Calculated properties

According to r2SCAN meta-GGA, a Co6NiPd(11-20) slab (P3m1, #156) (film thickness 3.8 Å) has a density of states within about 0.2 eV of the Fermi level of 0.834 states/eV per atom, a spin polarisation near the Fermi level of -72.22 % and a largest spin moment on one atom of 2.217 μB.
According to r2SCAN+D3(BJ), an ultrathin sheet of MoNb2Te6 (C2/m, #12) (layer number N = 1) has a cleavage energy of 0.45 J/m2.
At the HSE06 hybrid DFT level, ordered Mg0.5Hg0.5Se (Pna21, #33) shows a calculated smallest direct gap of 1.710 eV.
At the MACE-MPA-0 (machine-learned potential) level, Fe4Pd5 (I4/mmm) shows a formation energy of -0.06 eV/atom.
At the PET-OMAD-S (machine-learned potential) level, the (010) surface of Ga2AlAsSe3 (Cm) (9.7 Å film) (remark: doubtful: the cell's symmetry or starting geometry may have kept it from a lower structure) shows a surface energy of 0.48 J/m2.
At the r2SCAN meta-GGA level, the (001) face of strontium metavanadate (SrV2O6) (C2/c, #15) (film thickness 8.4 Å) shows a mean distance to the nearest neighbour of 1.781 Å, a distance between the film's outermost nuclei of 7.759 Å and a shortest distance between two atoms of 1.646 Å.
According to DFT (PBEsol), Cl3IPdRb2 (Amm2, #38) has a bulk modulus of 12 GPa.
According to HSE03, AgLa4Pt3 (Pmm2, #25) has a density of states within about 0.4 eV of the Fermi level of 0.698 states/eV per atom.